Simulation summary

Task: estimate the r2SCAN ΔSCF result for a Ga-on-Si substitution next to an O interstitial in zinc-blende SiGe (space group F-43m) (an ordered alloy, charge -1, atom: Ge with 1 O at 1.82 Å, 2 Si at 2.36 to 2.37 Å and 1 Ga at 2.39 Å, 1.8 Å from the defect) (remark: such values missed their lab check; one k-point can split like atoms by about 0.3 eV).
Answer: initial-state component of the germanium 2p XPS chemical shift, referenced to the defect-free host -0.49 eV and screening contribution to the Ge 2p binding-energy shift with respect to the pristine crystal 0.21 eV